First-principles data

Crystal & Symmetry & System & Method & Remark & Result \\
\hline
monoclinic zirconium oxide & #14 & silver incorporated on the zirconium sublattice (AgZr), charge +2, spin 1/2, about C1 symmetry, nucleus: O with 3 Zr at 2.07 to 2.13 Å, 2.67 Å from the atom with the most spin & DD-PBE0 on HSE06 geometries & a lower, rearranged state exists; the sign means little, as η is near 1 & quadrupolar coupling constant χ of oxygen-17 -0.64 MHz \\
the reaction Si3H8* → SiH3SiH2* + SiH3* on Ni/Si-terminated NiSi(111) precovered with 1.3 iPr-amd per nm² & - & 1.54 nm² cell, iPr-amd: N,N'-diisopropylacetamidinate & harmonic transition-state theory on RPBE//rev-vdW-DF2 & an adsorbed state may be short-lived; only a state on top of the layer, and a chemisorbed one may have been missed; it may split as it lands; the layer rearranges into a higher form than its reference, and a lower one may exist; the reactant is unbound in this method, so this means little & log10(k$_{f}$/s⁻¹) at 200 °C -8.2; log10(k$_{f}$/s⁻¹) at 300 °C -4.9; log10(k$_{f}$/s⁻¹) at 400 °C -2.6 \\
substitutional chlorine impurity (Cl_O) in amorphous In-Ga-Zn-O of composition In:Ga:Zn = 2:3:1 & - & - & HSE06 (relaxed in HSE06) & a learned potential made the glass; not checked against measurements; the sites that gave a value needn't be typical & standard deviation over sites of the Fermi level, counted upwards from the conduction band minimum, at which the ion takes two electrons and parts into a neutral O vacancy and a distant ion (charge +1) 0.44 eV \\
free-standing β-Ga$_{2}$O$_{3}$ (100) slab (C2/m phase) with 6 cation layers & - & 12.2 × 3.0 × 5.8 Å cell setting, 2×1 lateral supercell, uptake of 5 H$_{2}$O per 35 Å² of each surface & r2SCAN+rVV10 & not checked against measurements; some molecules are loosely bound and turn easily; sensitive to the arrangement of H & interlayer separation Δz between cation planes 1 and 2 (plane 1 on the higher-vacuum-level side) 2.977 Å; interlayer separation Δz between cation planes 2 and 3 (plane 1 on the higher-vacuum-level side) 2.985 Å; interlayer separation Δz between cation planes 3 and 4 (plane 1 on the higher-vacuum-level side) 2.969 Å; interlayer separation Δz between cation planes 4 and 5 (plane 1 on the higher-vacuum-level side) 2.985 Å; interlayer separation Δz between cation planes 5 and 6 (plane 1 on the higher-vacuum-level side) 2.977 Å \\
extra Ni atom in amorphous SiO$_{2}$ with one OH group per six Si & - & in charge state +1, E$_{F}$ = (E$_{VBM}$ + E$_{CBM}$)/2, averaged over the most favourable site per cell & r2SCAN meta-GGA & not checked against measurements; the glass is a bond-switching model & solution energy relative to bulk Ni 2.02 eV; E$_{sol}$ (ref. free Ni atom) -2.57 eV \\
(110) surface of silicon with every outermost atom terminated by a single hydrogen atom & - & etch step (*Si)(*SiH)SiF2 + F2(g) → (*SiH)SiF3 + *SiF (F2 breaking the Si-Si back bond; once the site has reacted with 1 HF), supercell cross-section 1.25 nm² & r2SCAN+rVV10 & - & change in zero-point energy from the separated reactants to the product 0.09 eV \\
hexagonal La2O3 & P-3m1 & Al on La's site next to a vacancy of La, charge -3, C1 but nearly Cs symmetry, local vibrational mode: the 3rd highest of 4 & PBEsol at r2SCAN's lattice & its lab check passed, but had no case like this & harmonic frequency ω 608 1/cm \\
c-Si (Fd-3m) at a substitutional Mg doping level of 3.9×10²⁰ cm⁻³ (atomic fraction 0.781%) & - & periodically doped with neutral impurities, r2SCAN cell parameters from before doping, excluding SOC & r2SCAN meta-GGA & not checked against measurements; its carriers are neither clearly free nor bound & total spin moment per impurity 1.95 Bohr magnetons; local spin moment m_Mg 0.06 Bohr magnetons; magnetic moment on the ligands of Mg 0.37 Bohr magnetons \\